Simulation summary

Within r2SCAN+rVV10, the reaction [C2H5O]* + Mo(cht)(CO)3 → [C2H5O]Mo(cht)(CO)2* + CO (Mo(cht)(CO)3 = tricarbonyl(cycloheptatriene)molybdenum) at a full inhibitor layer of ethanol (bound by EtOH + OH* → C2H5O* + H2O; 5.4 per nm²) on amorphous Al2O3 with 7.2 OH per nm² (1.11 nm² cell) (remark: a spectator ligand has slipped on or left its metal; an unconfirmed saddle; one patch of a glass that a learned potential made; the slab has a lower form) is found to have a net Bader charge of the reacting O atom at the TS of -1.31 e, a net Bader charge of the reacting Mo atom at the TS of 1.38 e and a net Bader charge of the reacting C atom at the TS of 1.12 e. Within r2SCAN+rVV10, the etch step *RuO + *O → RuO2(g) (the Ru is an adatom, and takes O from the terrace) on Ru(0001) + 1.0 O nm⁻² (terrace) (surface area of 1.01 nm² per cell) (remark: a structure isn't fully relaxed; the saddle may be that of another motion) is found to have a Bader charge of the reacting O at the TS of -0.96 e. Within r2SCAN+rVV10, the reaction O-H* + Ru(tmm)(CO)3 → O-Ru(CO)3(tmm·H)* (Ru(tmm)(CO)3 = tricarbonyl(trimethylenemethane)ruthenium) at a full inhibitor layer of bis(dimethylamino)dimethylsilane (bound by SiMe2(NMe2)2 + H* → SiC4H12N* + C2H7N; 2.3 per nm²), less one molecule per cell, on hydroxylated monoclinic ZrO2(-111) with 4.5 bridging OH nm⁻² (A = 1.33 nm² per cell) is found to have a net Bader charge of the reacting O atom at the TS of -1.19 e, a net Bader charge of the reacting H atom at the TS of 0.42 e, a net Bader charge of the reacting Ru atom at the TS of 1.08 e and a net Bader charge of the reacting C atom at the TS of -0.17 e. The reaction O-H* + HfCp2Me2 → O-Hf(C5H5)2Me* + CH4 (HfCp2Me2 = bis(cyclopentadienyl)dimethylhafnium) on amorphous TiO2 surface bearing 4.1 OH groups per nm² (A = 1.46 nm² per cell) was studied in r2SCAN+rVV10 (remark: one patch of a glass that a learned potential made), where its net Bader charge of the reacting O atom at the TS equals -1.08 e, its net Bader charge of the reacting H atom at the TS equals 0.44 e, its net Bader charge of the reacting Hf atom at the TS equals 2.18 e and its net Bader charge of the reacting C atom at the TS equals -0.46 e. The reaction O-H* + HfCp(NMe2)3 → O-Hf(C5H5)(NMe2)2* + HNMe2 (HfCp(NMe2)3 = (cyclopentadienyl)tris(dimethylamido)hafnium) at a full inhibitor layer of butyl(dimethylamino)dimethylsilane (bound by SiMe2(nBu)(NMe2) + H* → SiC6H15* + C2H7N; 2.1 per nm²) on amorphous SiO2 surface bearing 4.1 OH groups per nm² (A = 1.45 nm² per cell) was studied in r2SCAN+rVV10 (remark: an unconfirmed saddle; one patch of a glass that a learned potential made; the slab has a lower form), where its net Bader charge of the reacting O atom at the TS equals -1.54 e, its net Bader charge of the reacting H atom at the TS equals 0.57 e, its net Bader charge of the reacting Hf atom at the TS equals 2.35 e and its net Bader charge of the reacting N atom at the TS equals -1.23 e. Within r2SCAN+rVV10, the reaction O-H* + O-WF5* → (O)2WF4* + HF (later ligand exchange; following O-H* + WF6 → O-WF5* + HF; the grafted W is bonded to one O and one OH of the surface) on amorphous InGaZnO4 with 6.9 OH groups per square nanometer (A = 1.16 nm² per surface cell) (remark: one patch of a glass that a learned potential made) is found to have a net Bader charge of the reacting O atom at the saddle point of -1.15 e, a net Bader charge of the reacting H atom at the saddle point of 0.70 e, a net Bader charge of the reacting W atom at the saddle point of 3.30 e and a net Bader charge of the reacting F atom at the saddle point of -0.75 e. Within r2SCAN+rVV10, the reaction O-H* + Ru(EtCp)2 → O-Ru(EtCp)* + EtCpH (Ru(EtCp)2 = bis(ethylcyclopentadienyl)ruthenium) at a full inhibitor layer of acetylacetone (enol) (bound by Hacac + OH* → C5H7O2* + H2O; 3.3 per nm²) on amorphous HfO2 surface bearing 6.7 OH groups per nm² (A = 1.19 nm² per cell) (remark: a surface atom is drawn up, over an unknown barrier; an unconfirmed saddle; one patch of a glass that a learned potential made) is found to have a net Bader charge of the reacting O atom at the TS of -1.18 e, a net Bader charge of the reacting H atom at the TS of 0.37 e, a net Bader charge of the reacting Ru atom at the TS of 0.85 e and a net Bader charge of the reacting C atom at the TS of -0.16 e. The reaction O-H* + Hf(NMe2)4 → O-Hf(NMe2)3* + HNMe2 (Hf(NMe2)4 = tetrakis(dimethylamido)hafnium) at a full inhibitor layer of trimethoxy(propyl)silane (bound by Si(nPr)(OMe)3 + H* → SiC5H13O2* + CH4O; 1.6 per nm²), less one molecule per cell, on amorphous Ta2O5 surface bearing 4.7 OH groups per nm² (A = 1.27 nm² per cell) was studied in r2SCAN+rVV10 (remark: an unconfirmed saddle; one patch of a glass that a learned potential made; the slab has a lower form), where its net Bader charge of the reacting O atom at the TS equals -1.29 e, its net Bader charge of the reacting H atom at the TS equals 0.60 e, its net Bader charge of the reacting Hf atom at the TS equals 2.47 e and its net Bader charge of the reacting N atom at the TS equals -1.26 e. Within r2SCAN+rVV10, the reaction [C5H6O2]H* + Hf(NMe2)4 → [C5H6O2]Hf(NMe2)3* + HNMe2 (Hf(NMe2)4 = tetrakis(dimethylamido)hafnium) at a full inhibitor layer of acetylacetone (enol) (bound by Hacac → C5H7O2* + ½ H2; 2.4 per nm²) on bare (111) face of platinum (A = 1.67 nm² per cell) is found to have a net Bader charge of the reacting O atom at the TS of -1.22 e, a net Bader charge of the reacting H atom at the TS of 0.64 e, a net Bader charge of the reacting Hf atom at the TS of 2.45 e and a net Bader charge of the reacting N atom at the TS of -1.25 e. The reaction O-H* + Hf(NMe2)4 → O-Hf(NMe2)3* + HNMe2 (first ligand exchange) on GaAs(110) with OH on every surface Ga and H on every surface As, one per atom (A = 1.35 nm² per surface cell) was studied in r2SCAN+rVV10, where its net Bader charge of the reacting O atom at the saddle point equals -1.32 e, its net Bader charge of the reacting H atom at the saddle point equals 0.59 e, its net Bader charge of the reacting Hf atom at the saddle point equals 2.45 e and its net Bader charge of the reacting N atom at the saddle point equals -1.24 e. The etch step *Ti + *OH + HBr(g) → *Ti-Br + H2O(g) (HBr turning OH into H2O, with its Br going to Ti; once the site has reacted with 1 HBr) on tetragonal SrTiO3(001) (clean, TiO2-terminated) (surface area of 1.21 nm² per cell) was studied in r2SCAN+rVV10 (remark: the reference surface relaxed to a lower form), where its Bader charge of the reacting O at the TS equals -1.28 e, its Bader charge of the reacting Br at the TS equals -0.25 e and its Bader charge of the reacting H at the TS equals 0.26 e. The reaction O-H* + hexyne → O-(hexyne·H)* (hexyne = 3-hexyne) on TiN(111), with a full layer of O in the places of the next N, and H on one O in three (0.93 nm² cell) was studied in r2SCAN+rVV10 (remark: its electronic state is in doubt), where its net Bader charge of the reacting O atom at the TS equals -1.23 e and its net Bader charge of the reacting H atom at the TS equals 0.27 e.